{"compound": "non-crystalline Si₃N₄ with 4.3 surface NH₂ and 4.3 surface NH per square nanometer", "system": "reaction [C4H7O2]* + HfCl4 → Cl* + [C4H7O2]HfCl3 at a full inhibitor layer of butanoic acid (bound by nPrCOOH + NH2* → C4H7O2* + NH3; 4.3 per nm²), less one molecule per cell,, cell footprint 1.16 nm², gas pressure set to 10 Pa", "method": "transition-state theory on ωB97M-V//r²SCAN+rVV10", "remark": "not checked against measurements; an unconfirmed saddle; its edge-sharing tetrahedra may be unusually reactive; one patch of a glass that a learned potential made; the slab has a lower form; with estimated vibrations", "log10 of the rate constant of the reaction from the adsorbed state in s⁻¹ (250 °C)": -6.3}
{"compound": "amorphous InGaZnO4 (cooled at 3 K/ps)", "system": "Zn atom (bonded to 4 O; 3.57 Å from the defect) at an O vacancy (charge 0; the missing O was bonded to 1 Ga and 3 Zn; nearest metals Ga at 1.6 Å, Zn at 1.8 Å, Zn at 1.8 Å, Zn at 3.1 Å and Ga at 3.4 Å)", "method": "HSE06 on r²SCAN geometries", "remark": "such values missed their lab check; a learned potential made the glass; the sign means little, as η is near 1", "quadrupole coupling C_Q of ⁶⁷Zn [MHz]": 15.0}
{"compound": "gas-phase dissociative electron attachment e⁻ + Mo(NtBu)Br → MoBr + NtBu⁻", "method": "ωB97M-V//ωB97X-D3(BJ)", "remark": "not checked against measurements", "thermochemical threshold energy at 0 K [eV]": 4.16}
{"compound": "unsupported ultrathin film of alpha-phase Al₂O₃ (corundum, R3̄c) consisting of 8 cation layers parallel to (101̄0)", "system": "indexing cell: 4.8 × 4.8 × 13.0 Å, adsorbates: none", "method": "r²SCAN+rVV10", "remark": "not checked against measurements", "surface energy (mean of both faces) [J/m2]": 2.65, "energy relative to the bulk α (corundum, R-3c) phase [meV per cation]": 635.5, "magnitude of the difference between its faces' vacuum levels [eV]": 0.00}
{"compound": "H-covered Si0.25Ge0.75(001)-2×1, strained to the lattice of Si (−3.0%)", "system": "reaction H* + H* → H2(g) (recombinative desorption) at the two atoms of one dimer (Si-H and Si-H), 2.36 nm² cell", "method": "HSE06-D3(BJ)//r²SCAN+rVV10 with a ωB97M-V cluster correction", "remark": "r2SCAN+rVV10 missed its lab check on barriers; one random arrangement of the alloy", "activation barrier [eV]": 2.87, "reverse barrier (from the adsorbed products) [eV]": 0.69}
{"compound": "m-HfO₂", "system": "Be_{Hf} defect, overall spin moment 0 μB when the defect charge is 0, 1 μB when it is -1, metastable arrangement when it is -1", "method": "HSE", "remark": "it has rearranged away from the named sites; the same atoms are lower as another defect; one charge is never the lowest (negative U); one vibration describes it poorly; such values missed their lab check", "effective phonon energy (charge 0, along the 0/-1 configuration coordinate) [meV]": 89, "Huang Rhys factor (charge -1, from the geometry of charge 0)": 120, "effective phonon energy (charge -1, along the 0/-1 configuration coordinate) [meV]": 32}
{"compound": "adsorbed O atom on C-precovered Mo(110), C precoverage 7.1 × 10¹⁴ cm⁻²", "system": "surface cell area 1.12 nm²", "method": "rev-vdW-DF2", "remark": "the surface itself rearranges; the layer rearranges into a lower form than its reference; the layer has a lower arrangement that the search missed; the search may have missed a lower arrangement of the layer; may include a further rebuilding of the surface", "shortest bond from adsorbate O to surface Mo [Å]": 2.01}
{"compound": "zincblende GeSi", "system": "Ni_{Si} defect", "method": "DD-RSH-CAM", "remark": "a further charge may be stable; this method missed its lab check", "highest stable charge [e]": 0.00}